First-principles data

## AgZnGaS₃ (silver zinc gallium sulfide) in Cm, (010) surface, AgZnGaS₃-terminated, with AgZnGaS₃ beneath
r²SCAN results
specific surface energy: 0.41 J m-2

## α-magnesium pyrovanadate, (001) surface, terminated by O (out of MgVO), with half a plane of O, MgV (out of MgVO) and O beneath
r²SCAN results
specific surface energy: 0.82 J m-2

## Ba₂NiOsO₆ (barium nickel osmium oxide) in Fm-3m, (110) surface, terminated by 2 O, with Ba₂NiOsO₂ beneath
r²SCAN results
specific surface energy: 0.96 J m-2

## BaNi2Si2 in Cmcm, (111) surface, ending in Si over Ni
r²SCAN results
specific surface energy: 1.29 J m-2

## Y-Nb-Al compound YNb₂Al₄ in I4/mmm, (101) surface, terminated by 2 Al, with Nb beneath
r²SCAN results
specific surface energy: 1.85 J m-2

## KNaGeO3 in Pna21, (100) surface, ending in Na (out of KNaGeO) over O, KGeO (out of KNaGeO), O, O and KNaGeO
r²SCAN results
specific surface energy: 0.69 J m-2

## LaIr2Ge2 in P4/nmm, (101) surface, ending in half a plane of La over IrGe
r²SCAN results
specific surface energy: 1.41 J m-2

## Tc₂P₃ (technetium phosphide) in C2/m, (100) surface, P-terminated, with P and P beneath
r²SCAN results
specific surface energy: 1.31 J m-2

## InAsSe in Pnma, (001) surface, Se-terminated, with In beneath
r2SCAN+rVV10 results
specific surface energy: 0.19 J m-2

## Bi₁₂SnO₂₀ (bismuth tin oxide) in I23, (100) surface, terminated by 2 O, with 2 O and 4 Bi beneath
r²SCAN results
specific surface energy: 0.61 J m-2

## La₂AlSb₄ (lanthanum aluminum antimonide) in P-4m2, (100) surface, terminated by half a plane of LaSb₂, with LaAlSb₂ beneath
r2SCAN+rVV10 results
specific surface energy: 0.93 J m-2

## CoAs₂O₆ in P-31m, (10-11) surface, terminated by half a plane of Co, with O beneath
r2SCAN+U results
specific surface energy: 1.13 J m-2

## GdFeO3-type YTiO₃, (100) surface, terminated by 2 O, with Y beneath
r²SCAN results
specific surface energy: 1.32 J m-2

## TlFe₂S₂ (thallium iron sulfide) in Cmcm, (011) surface, S-terminated, with S and Tl₂Fe₄ beneath
r²SCAN results
specific surface energy: 0.74 J m-2

## lanthanum orthoantimonate (LaSbO₄) in P2₁/c, (001) surface, O-terminated, with LaO beneath
r²SCAN results
specific surface energy: 0.99 J m-2

## La₆SiSe₃S₂ in C2/m, (001) surface, terminated by half a plane of Se, with La, S, La, Se and La beneath
r2SCAN+rVV10 results
specific surface energy: 1.28 J m-2

## Cs₃CdCl₅ (cesium cadmium chloride) in I4/mcm, (100) surface, CsCl₂-terminated, with CsCdCl beneath
r2SCAN+rVV10 results
specific surface energy: 0.24 J m-2

## Na₂MgCl₄ (sodium magnesium chloride) in Pbam, (010) surface, Cl-terminated, with Na beneath
r²SCAN results
specific surface energy: 0.32 J m-2

## beta-barium tetraborate, (100) surface, terminated by 2 O, with 2 B beneath
r²SCAN results
specific surface energy: 0.87 J m-2

## Nd₃MnAlS₇ (neodymium manganese aluminum sulfide) in P6₃, (11-20) surface, Nd-terminated, with NdS₂ beneath
r²SCAN results
specific surface energy: 0.81 J m-2

## LaMn₄O(BO₃)₃ in Cm, (010) surface, O-terminated, with B beneath
r2SCAN+U results
specific surface energy: 1.34 J m-2

## Sc2GeO5 in C2/c, (100) surface, ending in O over ScO, GeO, ScO, O, O, ScO, GeO, ScO, O, O and ScO
r²SCAN results
specific surface energy: 1.12 J m-2

## Ba₂BiAlS₅ (barium bismuth aluminum sulfide) in Cmc2₁, (010) surface, S-terminated, with Bi beneath
r2SCAN+rVV10 results
specific surface energy: 0.64 J m-2

## ZrSi2 in Fddd, (010) surface, ending in Si over Zr
r²SCAN results
specific surface energy: 1.42 J m-2

## Ca-In compound CaIn₂ in P6₃/mmc, (0001) surface, terminated by half a plane of Ca, with In beneath
r²SCAN results
specific surface energy: 0.90 J m-2

## EuCr₂As₂ (europium chromium arsenide) in I4/mmm, (103) surface, Cr-terminated, with As beneath
r²SCAN results
specific surface energy: 0.78 J m-2

## Ta2NiSe5 in Cmcm, (010) surface, ending in 2 Se over 2 Se and Se
r2SCAN+rVV10 results
specific surface energy: 0.17 J m-2

## Yb-Cu-Ga compound YbCuGa₃ in C2/m, (112) surface, Cu-terminated, with Ga beneath
r²SCAN results
specific surface energy: 0.99 J m-2

## bcc Fe in Im-3m, (100) surface, ending in Fe over Fe
r²SCAN results
specific surface energy: 2.35 J m-2
measured: Fe (bcc, Im-3m): mean surface energy = 2.1 J/m²

## AlRhO₃ (aluminum rhodium oxide) in P6₃/mmc, (10-10) surface, AlO₂-terminated, with Rh₂O₂ beneath
r²SCAN results
specific surface energy: 1.98 J m-2

## TaTe3 in Cmcm, (010) surface, ending in Te over 2 Te
r2SCAN+rVV10 results
specific surface energy: 0.24 J m-2

## Li-In compound Li₃In₂ in R-3m, (10-11) surface, Li-terminated, with In, Li and In beneath
r²SCAN results
specific surface energy: 0.76 J m-2